r²SCAN gives V₇Co₆ in R3̄m, No. 166 a volume per atom of 12 Å³/atom. r²SCAN gives AgZn₂F₅ in C2/m, No. 12 a magnetic moment per atom of 0.0 Bohr magnetons per atom.